formula; symmetry; system; theory; remark; result
α-cristobalite SiO₂(101) with 4.9 Q³ silanols/nm²; -; "C atom (in C6H18SbSi2Zn; bonded to 3 H and Si; one of 6 alike) of the adsorbed product of the step O-ZnCl* + Sb(SiMe3)3 → O-Zn(Sb(SiMe3)2)* + SiMe3Cl (earlier: ZnCl2 binds at O-H and loses Cl as HCl), surface coverage 0.61 nm⁻²"; r2SCAN ΔSCF on r2SCAN+rVV10 geometries; "its lab check passed, but had no case like this; the product may have lower forms; less sure, as electrons probably drifted into a level that the hole pulls down"; EB(C 1s) (adsorbate-free surface E_vac = 0, calibrated to one experimental line) 289.62 eV
(001)-oriented tetragonal P4mm BaTiO₃ sandwiched between a SrO-terminated SrRuO₃(001) bottom electrode and a SrO-terminated SrVO₃(001) top electrode, electrodes shorted; -; 17 cation planes thick, ending in TiO2, cubic perovskite SrRuO3 and cubic perovskite SrVO3 strained to fit the film, abrupt single-domain model, polarized away from the top interface; PBEsol on r2SCAN+rVV10 geometries; "the same calculation in HSE06 missed its lab check; sensitive to spin; a band edge is near the Fermi level in r2SCAN+rVV10, so carriers may spill into the film"; "Φn (P pointing away from the interface) 0.38 eV; electron Schottky barrier height with polarization pointing toward the interface 0.03 eV; hole barrier height for polarization directed away from the interface 1.44 eV; EF − EV at the interface that the polarisation points towards 1.79 eV"
reaction SiH3CH3* → CH3* + SiH3* on Si-terminated tetragonal MoSi2(112) precovered with 6.5 CH3 per nm²; -; in-plane cell area 1.24 nm²; rev-vdW-DF2; "not checked against measurements; the surface itself rearranges; the layer rearranges into a lower form than its reference; the layer rearranges into a higher form than its reference, and a lower one may exist; the layer has a lower arrangement that the search missed; may include a further rebuilding of the surface"; reaction energy E_rxn, non-interacting separate adsorbates 0.68 eV
non-crystalline Ga₂O₃; -; "O atom (bonded to 3 Ga; to 4 Ga without the defect; 3.92 Å from the defect) at interstitial H (charge -1; as H on metal; nearest metals Ga at 1.6 Å, Ga at 1.9 Å, Ga at 2.9 Å, Ga at 3.0 Å and Ga at 3.4 Å)"; HSE06 on r2SCAN geometries; "such values missed their lab check; a learned potential made the glass; usually not the lowest form at this charge; includes a lasting rearrangement of the glass; the sign means little, as η is near 1"; C_Q (e²qQ/h) of ¹⁷O 3.94 MHz
4H-carborundum; P6₃mc; (Al_Si + Al_Si) complex, 4H polytype, charge 0, spin 1, on the quasi-cubic site of Si and the quasi-cubic site of Si, about Cs symmetry, nucleus: Si with 4 C at 1.86 to 1.89 Å, 3.57 Å from the atom with the most spin, mean of 2 alike; DD-PBE0 on HSE06 geometries; "the ground state is unsure; probably depends on the cell's size"; integrated spin magnetization in the atom's Voronoi volume 0.002 electrons
amorphous In-Ga-Zn oxide (In:Ga:Zn = 1:1:2); -; "Zn atom (bonded to 4 O; 3.54 Å from the defect) at an O vacancy (charge 0; the missing O was bonded to 1 In and 2 Zn; nearest metals Zn at 1.9 Å, Zn at 2.0 Å, Ga at 2.7 Å, In at 2.7 Å and Zn at 3.5 Å)"; HSE06 on r2SCAN geometries; "such values missed their lab check; a learned potential made the glass"; ⁶⁷Zn quadrupole coupling constant (C_Q) 42.0 MHz
adsorbate-free GaP(001)-2×4 with mixed dimers; -; "reaction AsH2C(CH3)3(g) → AsHC(CH3)3* + H* (dissociative adsorption; AsHC(CH3)3 goes to the Ga atom and H to the P atom) at the two atoms of one dimer (bare Ga and bare P), in-plane supercell area of 2.36 nm²"; transition-state theory on rev-vdW-DF2//r2SCAN+rVV10; r2SCAN+rVV10 missed its lab check on barriers; "decadic logarithm of the unimolecular rate constant (s⁻¹) for reaction of the adsorbed complex at 400 °C 7.2; decadic logarithm of the unimolecular rate constant (s⁻¹) for reaction of the adsorbed complex at 550 °C 8.2; decadic logarithm of the unimolecular rate constant (s⁻¹) for reaction of the adsorbed complex at 700 °C 9.0"
aluminum substituted on the hafnium site at the 180° domain wall on (010) in ferroelectric Pca2_1 Hf₀.₅Zr₀.₅O₂; -; tetragonal pattern retained, polar layers in registry, alternating cation planes along c, -1% biaxial strain perpendicular to the polar axis, charge state -1, defect at fractional (0, 0, 0) of the non-polar parent, 53 Å² of wall area per defect; LDA on r2SCAN+rVV10 geometries; "not checked against measurements; uncorrected for its images' field, which can attract the wall"; absolute energy difference between the two domains 0.001 eV
diamond(100)-(2×1) with 1 H per dimer carbon (2 per dimer); -; etch step (*C)2(*CH)CH + HF(g) → (*C)2(*CH)CF + H2(g) (HF replacing H), simulation cell of 1.01 nm²; HSE06-D3(BJ)//r2SCAN+rVV10 with a CCSD(T) cluster correction; r2SCAN+rVV10 missed its lab check on barriers; "E(TS) − E(adsorbed reactants) 4.53 eV; relative TS energy (separated reactants = 0) 4.41 eV; reverse activation energy relative to the adsorbed products 3.64 eV; effective activation energy Ea,eff (largest rise from any state to any subsequent state, desorption included) 4.53 eV"
sapphire (aluminum(III) oxide); -; C_O defect, 1×10^20 uncharged defects per cm³, each with 2 unpaired electrons; r2SCAN + T-matrix and Boltzmann transport; "this method missed its lab check; leaves out scattering by the defect's spin or reorientation"; "mean phonon scattering rate at 2 THz due solely to defect-induced IFC changes 0.11 ns⁻¹; mean phonon scattering rate at 3 THz due solely to defect-induced IFC changes 0.63 ns⁻¹; mean phonon scattering rate at 4 THz due solely to defect-induced IFC changes 2.2 ns⁻¹; mean phonon scattering rate at 6 THz due solely to defect-induced IFC changes 20 ns⁻¹; mean phonon scattering rate at 8 THz due solely to defect-induced IFC changes 58 ns⁻¹; mean phonon scattering rate at 12 THz due solely to defect-induced IFC changes 80 ns⁻¹"
amorphous Si₂N₂O with NH₂, OH and NH surface densities of 1.7, 3.4 and 3.4 nm⁻², respectively; -; etch step (*NH)2(*O)SiF + HF(g) + NH3(g) → (*NH)2SiF2 + *OH + NH3(g) (HF breaking the Si-O back bond, with NH3 as the proton's relay), Si–F = 1.59 Å, Si–O = 1.64 Å and Si–N = 1.69/1.71 Å at the reacting Si before scission of its 1.64 Å bond, 1.18 nm² supercell; rev-vdW-DF2//r2SCAN+rVV10; "not checked against measurements; its edge-sharing tetrahedra may be unusually reactive; one patch of a glass that a learned potential made; one site of one small amorphous model; the surface is metastable, as it has a lower form"; "net energy change from isolated reactants to isolated products -0.74 eV; energy of reaction from infinitely separated reactants to surface-bound products prior to desorption -1.02 eV; desorption energy E_des of the volatile product 0.28 eV"
0.25 ML O(hcp)/Ru(0001)-(2×2); -; "Co atom (in C12H9Co2O6; bonded to 5 C, and to 2 Ru of the surface) of reacted dicobalt hexacarbonyl tert-butylacetylene (split into C12H9Co2O6 (on O and Ru) and H (on Ru)), surface coverage 0.57 nm⁻²"; RPBE ΔSCF on r2SCAN+rVV10 geometries; "not checked against measurements; other products may be lower; less sure for a transition metal in a compound"; core-level Co 2p3/2 binding-energy shift (relative to Co bonded to 5 C and Co in gaseous CCTBA, after adding the adsorbate-free surface's work function) -2.38 eV